DFT results

* polar o-phase (Pca21) ZrO$_{2}$ (111) film with 8 layers of metal ions and vacuum on both sides, P along c, adsorption of 1 OH⁻ on the P+ surface and 1 H⁺ on the P− surface per 46 Å²: r2SCAN+rVV10 (remark: not checked against measurements) mean Bader charge of the cations in cation layer 7 from the face the polarization points toward 2.68 e, mean Bader charge of the cations in cation layer 8 from the face the polarization points toward 2.66 e
* polar o-phase (Pca21) Hf$_{0.5}$Zr$_{0.5}$O$_{2}$ (011) film with 8 layers of metal ions and vacuum on both sides, 1 O removed per 37 Å² on each side and 2 Cl added for each one removed, polar axis along [001], Hf and Zr on alternating planes, faces identified by the as-cut polarization: r2SCAN+rVV10 (remark: not checked against measurements; the film left that phase as it relaxed, and what it became depends on the search) mean Bader charge of the cations in cation layer 7 from the face the polarization points toward 2.67 e, mean Bader charge of the cations in cation layer 8 from the face the polarization points toward 2.59 e